Computed values

We ran HSE06 hybrid DFT on TcBa2O4 (I4/mmm, tetragonal) and found that its max. atomic moment is 1.64 μ_B, its saturation magnetic polarisation Js is 0.00 T and its energy change from FM to the most stable non-FM ordering is -226 meV per magnetic atom.